First-principles data

Au$_2$AgIn in I$\bar{4}$m2, #119 / DFT (r2SCAN) / minimum Au–Ag interatomic distance: 2.91 angstrom / minimum Au–In interatomic distance: 2.91 angstrom
CaPt$_2$Sn$_2$ in P4/nmm, #129 / DFT (r2SCAN) / minimum Pt–Sn interatomic distance: 2.60 angstrom / minimum Ca–Sn interatomic distance: 3.45 angstrom
CdSnBrCl3 in Cmcm / r2SCAN+rVV10 / minimum Cd–Cl interatomic distance: 2.61 angstrom / minimum Cd–Br interatomic distance: 2.66 angstrom / minimum Sn–Cl interatomic distance: 2.82 angstrom
BaCa$_2$PuCl$_8$ in P2/m, #10 / r2SCAN+rVV10 / minimum Ca–Cl interatomic distance: 2.70 angstrom / minimum Pu–Cl interatomic distance: 2.83 angstrom / minimum Ba–Cl interatomic distance: 3.02 angstrom
HfRh$_2$Si$_2$ in I4/mmm, #139 / DFT (r2SCAN) / nearest-neighbour spacing d(Si–Si): 2.29 angstrom / minimum Rh–Si interatomic distance: 2.36 angstrom / minimum Hf–Si interatomic distance: 2.99 angstrom
Hf$_2$Ni in C2/m, #12 / DFT (r2SCAN) / nearest-neighbour spacing d(Ni–Ni): 2.54 angstrom / minimum Hf–Ni interatomic distance: 2.57 angstrom
Ag$_2$MgGaTe$_4$ in I$\bar{4}$, #82 / r2SCAN+rVV10 / minimum Ga–Te interatomic distance: 2.62 angstrom / minimum Ag–Te interatomic distance: 2.74 angstrom / minimum Mg–Te interatomic distance: 2.78 angstrom
Nb$_4$Cr$_2$C$_3$P$_3$ in C2/c, #15 / DFT (r2SCAN) / minimum Cr–C interatomic distance: 2.15 angstrom / minimum Nb–C interatomic distance: 2.18 angstrom / minimum Cr–P interatomic distance: 2.42 angstrom